DFT results

r2SCAN+U gives orthorhombic NiFe2O4 (Ima2) a magnetic moment of 0.0 μ_B/atom. As measured, NiFe2O4 (inverse spinel, Fd-3m) has a saturation moment per atom of 0.343 μB (0 K).
DFT (r2SCAN) gives orthorhombic Ti2TaVN6 (Pmn21) a ρ of 7.46 g/cm3, an energy above the convex hull of competing phases of 272 meV atom⁻¹, a cohesive energy (E_coh) of 6.21 eV atom⁻¹ and a density of states at the Fermi energy of 0.09 per eV per atom.
DFT (r2SCAN) gives tetragonal TaAu2 (I4/mmm) a rigidity modulus of 55 GPa and an E of 149 GPa.
DFT (PBEsol) gives orthorhombic V3CoNi2Si3 (Amm2) a magnetic moment of 0.0 μ_B/atom.
DFT (r2SCAN) predicts that CmPS3 (P21/m) has a V/N of 21 Å^3/atom.
r2SCAN+rVV10 gives triclinic AgBiRuO4 (P-1) a maximum local moment m_max of 1.05 μ_B, a magnetisation μ_0M of 0.00 T and a FM stabilisation energy against the most favourable competing order of -16 meV per magnetic atom.
hybrid DFT (HSE06) predicts that monoclinic CsTaS4 (P21) has a theoretical E_gap of 1.7 eV.
DFT (r2SCAN) gives monoclinic AgGaSiO5 (P2) (remark: the magnetic order is undecided) a magnetic moment of 0.0 μ_B/atom.
r2SCAN+rVV10 gives hexagonal Ir3Pt2P2 (P63/mmc) a magnetic moment of 0.0 μ_B/atom.
r2SCAN+rVV10 predicts that monoclinic Ta4SnAs5 (Cm) has a ρ of 11.21 g/cm3, an energy above the convex hull of competing phases of 93 meV atom⁻¹, a cohesive energy (E_coh) of 5.69 eV atom⁻¹ and a density of states at the Fermi energy of 0.36 per eV per atom.
r2SCAN+rVV10 predicts that orthorhombic HfSnO4 (Pca21) has a formation energy from the elements of -2.9 eV atom⁻¹.
hybrid DFT (HSE06) gives rhombohedral Ba2MgIrO6 (R-3m) a maximum local moment m_max of 1.23 μ_B, a magnetisation μ_0M of 0.00 T and a FM stabilisation energy against the most favourable competing order of -21 meV per magnetic atom.